Within HSE12s, the Ba2In3Bi2 (100) surface in No. 12 (5.8 Å film) (remark: doubtful: it includes the strain energy of another functional's geometry) is found to have a surface energy of 0.3 J m-2. Within HSE06, the Ti2Pd2Sn (10-11) surface in No. 166 (11.1 Å film) (remark: doubtful: it includes the strain energy of another functional's geometry) is found to have a surface energy of 1.6 J m-2.